First-principles data

Ba₂SrAlO (space group P4/mmm, No. 123) (lattice parameters set to Ba₂SrInO values) was studied in WC, where its electronic density of states near the Fermi level (within about 0.2 eV) equals 0.759 states/eV per atom.

Ce₂Ir₃PdSi₄ (space group P4̄m2, No. 115) (at 5 GPa) was studied in r2SCAN (remark: doubtful: the average over energy may be far from the value at the Fermi level itself, and can even change the other way), where its electronic density of states near the Fermi level (within about 0.2 eV) equals 0.777 states/eV per atom.

Au₂Sb₃ (space group P6₃/mmc, No. 194) was studied in mBEEF, where its electronic density of states near the Fermi level (within about 0.2 eV) equals 0.464 states/eV per atom.

Within HSE06, HfO2 (space group P42/nmc) (+3% shear strain between [001] and [110]) is found to have a theoretical energy gap of 6.40 eV. As measured, unstrained HfO2 (monoclinic, P21/c) has a band gap of 5.8 eV.